Calculated properties

formula; case; functional; remark; total electron impact ionisation cross-section at 70 eV [Å²]; total electron impact ionisation cross-section at 100 eV [Å²]; total electron impact ionisation cross-section at 200 eV [Å²]; total electron impact ionisation cross-section at 500 eV [Å²]; total electron impact ionisation cross-section at 1000 eV [Å²]
gaseous TeH; name: tellurium monohydride; binary-encounter-Bethe (BEB) theory on G0W0 levels//ωB97X-D3(BJ); not checked against measurements; 6.01; 5.37; 3.78; 2.03; 1.18
gaseous WFCl3; name: trichlorofluorotungsten; binary-encounter-Bethe (BEB) theory on G0W0 levels//ωB97X-D3(BJ); not checked against measurements; 16.0; 15.6; 12.4; 7.31; 4.44
gaseous Sc(OEt)3; name: triethoxoscandium; binary-encounter-Bethe (BEB) theory on Hartree-Fock orbitals with an ωB97M-V threshold; not checked against measurements; 23.7; 23.6; 19.3; 11.6; 7.13
gaseous YCl2(NHtBu); name: (tert-butylamido)dichloroyttrium; binary-encounter-Bethe (BEB) theory on Hartree-Fock orbitals with an ωB97M-V threshold; not checked against measurements; 22.7; 22.1; 17.5; 10.2; 6.15
gaseous Ir(SiH3)(CO)2; name: dicarbonyl(silyl)iridium; binary-encounter-Bethe (BEB) theory on G0W0 levels//ωB97X-D3(BJ); not checked against measurements; 17.8; 17.3; 13.9; 8.25; 5.03
gaseous WF4Cl; name: chlorotetrafluorotungsten; binary-encounter-Bethe (BEB) theory on G0W0 levels//ωB97X-D3(BJ); not checked against measurements; 11.4; 11.9; 10.5; 6.72; 4.23
gaseous InClBr; name: bromochloroindium; binary-encounter-Bethe (BEB) theory on G0W0 levels//ωB97X-D3(BJ); not checked against measurements; 12.1; 11.5; 8.97; 5.28; 3.22
gaseous AlMe2(nPr); name: dimethyl(propyl)aluminium; binary-encounter-Bethe (BEB) theory on G0W0 levels//ωB97X-D3(BJ); not checked against measurements; 19.1; 18.2; 14.0; 8.02; 4.81
gaseous MnI(CO)4; name: tetracarbonyliodomanganese; binary-encounter-Bethe (BEB) theory on G0W0 levels//ωB97X-D3(BJ); not checked against measurements; 20.1; 20.2; 17.0; 10.6; 6.56
gaseous CBrI; name: bromoiodomethylene; binary-encounter-Bethe (BEB) theory on G0W0 levels//ωB97X-D3(BJ); not checked against measurements; 11.6; 10.7; 7.96; 4.42; 2.62
gaseous OsH4; name: osmium tetrahydride; binary-encounter-Bethe (BEB) theory on G0W0 levels//ωB97X-D3(BJ); not checked against measurements; 8.85; 8.42; 6.54; 3.80; 2.29
gaseous Pt(CO)3(CNMe); name: tricarbonyl(methyl isocyanide)platinum; binary-encounter-Bethe (BEB) theory on G0W0 levels//ωB97X-D3(BJ); not checked against measurements; 22.8; 22.7; 18.7; 11.4; 7.00